DFT results

crystal & symmetry & case & method & remark & result \\
\hline
La-Ir-Zn compound LaIr4Zn8 & C2/m & - & r2SCAN meta-GGA & - & electronic density of states near the Fermi level (within about 0.4 eV) 0.391 states/eV per atom \\
FeTeSe & P2/m & neutral Se vacancy, 24-atom cell & DFT (PBEsol) & doubtful: the cell isn't fully relaxed & electronic density of states near the Fermi level (within about 0.4 eV) 0.672 states/eV per atom; spin polarization near the Fermi level -8.82 %; net spin magnetic moment per cell 1.573 μB; largest atomic spin magnetic moment 0.908 μB \\
palladium indium antimonide Pd6InSb & P-6m2 & - & DFT-LDA & - & electronic density of states near the Fermi level (within about 0.4 eV) 0.459 states/eV per atom \\
calcium manganese palladium arsenide Ca2MnPd3As4 & P-4m2 & neutral manganese antisite on the palladium site (Mn_Pd) (4-fold site), supercell size: 30 atoms & BEEF-vdW & - & electronic density of states near the Fermi level (within about 0.4 eV) 0.437 states/eV per atom; spin polarization near the Fermi level -11.52 %; net spin magnetic moment per cell 15.5 μB; largest atomic spin magnetic moment 3.732 μB \\